DFT results

[r²SCAN+rVV10 with HSE06 band edges] C2/m SrBi2O4(100) on an Aea2 Si2CN4(100) substrate: VBO (SrBi2O4 relative to Si2CN4) = -0.22 eV, CBO (SrBi2O4 relative to Si2CN4) = -2.46 eV
[hybrid DFT (HSE06)] F_i at the Al0.25Ga0.75As/GaAs(001) heterointerface, 1.56×10¹⁴ cm⁻²: interface segregation energy with respect to a bulk-like site in GaAs = -0.62 eV, interface segregation energy with respect to a bulk-like site in Al0.25Ga0.75As = -0.03 eV, E(dopant in Al0.25Ga0.75As) − E(dopant in GaAs) = -0.59 eV
[HSE06 with r²SCAN's spin-orbit shift] monolayer hafnium disulfide stacked on monolayer antimony triiodide: calculated energy gap of SbI3 = 2.416 eV, calculated energy gap of HfS2 = 2.007 eV
[r²SCAN+rVV10] TiN(001) on ZrSi2(111) (C49 structure): work of separation (WoS) = 1.28 J/m2, metal–substrate work of adhesion Wa (not exceeding 2σ_metal) = 1.28 J/m2, contact angle (CA) = 106 deg, metal–substrate distance = 1.73 Å
[r²SCAN+rVV10] Ce(001) on VN(001) (rock salt structure) (remark: this method failed its lab check): work of separation (WoS) = 2.65 J/m2, metal–substrate work of adhesion Wa (not exceeding 2σ_metal) = 2.65 J/m2, contact angle (CA) = 36 deg
[r²SCAN+rVV10 with HSE06 band edges] Bi(0001) on LiGaO2(010) (β-NaFeO2 structure): ΦBn = 1.68 eV
[r²SCAN+rVV10] C2 Ni5Ge3(100)/R-3m KDyS2(0001): shortest nearest-neighbor distance across the interface = 3.13 Å, interface dipole = 2.76 eV
[r²SCAN+rVV10] R32 trinickel diselenide (10-11)/I4/mmm Ba4As2O(001) (remark: this method failed a lab check: work of separation): work of interfacial separation = 0.88 J/m2